DFT results

Si vacancy close to the Si(001)/SiO2 interface in model no. 3, 3.4 Å into Si from interface 1, 4-fold Si-coordinated site; DFT-HSE06 (remark: one site in one model; a nearby site is lower; a lower state of another sort isn't counted; includes a wider rearrangement of the stack; this method missed its lab check); vertical trap level E_T − E_V(Si) for charge 0 → -1: 1.21 eV; E_rel (q: 0 → -1, after the vertical transition): 0.29 eV; vertical trap level E_T − E_V(Si) for charge -1 → 0: 0.61 eV; E_rel (q: -1 → 0, after the vertical transition): 0.30 eV; mass-weighted displacement ΔQ between charge states 0 and -1: 4.3 amu^½ Å
interstitial H near the interface of HfO2/SiO2 on Si(001) (model 2), 0.6 Å into the Si from interface 4, the lower (001) face of Si against SiO2, bonded to 1 O at charge +1, bonded to 1 Hf + 1 Si at charge -1; DFT-HSE06 (remark: one site in one model; a metastable level; its depth differs with its charge; this method missed its lab check; includes rebonding); vertical trap level E_T − E_V(Si) for charge 0 → -1: 0.90 eV; E_rel (q: 0 → -1, after the vertical transition): 0.68 eV; mass-weighted displacement ΔQ between charge states 0 and -1: 16.6 amu^½ Å
vacant Si site near the boundary between Si2N2O and a Si(001) substrate, 5.2 Å into Si from interface 1, 4-fold Si-coordinated site; DFT-HSE06 (remark: one site in one model; one charge is only metastable; a nearby site is lower; a lower state of another sort isn't counted; this method missed its lab check); vertical trap level E_T − E_V(Si) for charge +1 → 0: 0.31 eV; E_rel (q: +1 → 0, after the vertical transition): 0.53 eV; mass-weighted displacement ΔQ between charge states +1 and 0: 6.1 amu^½ Å